First-principles data

Formula, Symmetry, Case, Theory, Remark, Result, observed
B2S, I41/amd, (107) surface, DFT (r2SCAN), may be polar, surface energy 1.79 J/m2, -
Mn3Ni24Ge5(101) slab, No. 123, -, DFT (r2SCAN), -, surface energy 2.40 J/m2, -
Cr3S4, No. 227, -, DFT (r2SCAN), -, density 3.70 g/cm³; energy above competing phases 25 meV/atom; cohesive energy 4.17 eV/atom; states at Fermi level 0.34 per eV per atom, Cr3S4 (C2/m): density = 4.16 g/cm³
Lu3Fe2AlSi2, Cmcm, -, DFT (r2SCAN), -, bulk modulus 92 GPa, -
Sr3O2(SO4), No. 12, -, DFT (r2SCAN), -, formation energy -2.59 eV/atom, -
KBiRe2O6, No. 31, -, hybrid DFT (HSE06), -, calculated least direct gap 1.73 eV, -
ScZrO2, No. 166, -, DFT (r2SCAN), -, volume 14.6 Å³/atom, -
Cu3AsS4, I-42m, (112) surface, r2SCAN+rVV10, -, surface energy 0.52 J/m2, -
Mo7C2, P21, -, DFT (r2SCAN), -, formation energy 0.05 eV/atom, -
ZnFe5O8, No. 216, -, r2SCAN+U, -, bulk modulus 181 GPa, -
Ca2Ge2O6(O2), No. 1, -, DFT (r2SCAN), the magnetic order is undecided, net magnetic moment 0.03 μB/atom, -
AlSiNSeF2, No. 9, -, r2SCAN+rVV10, -, formation energy -2.23 eV/atom, -